At the r2SCAN+rVV10 level, rhombohedral NaSbTe₂ in R-3m shows a volume of 31.0 Å³/atom.

According to r2SCAN+U, CrTaO4 in I41md has a highest vibration at Γ, without the longitudinal shift of 858 cm⁻¹, a share of the strongest infrared line in the strength of all of 20 %, a strength of the strongest infrared line of 1558 km/mol per formula unit and a strength per volume of all the infrared lines of 119.81 km/mol per Å³.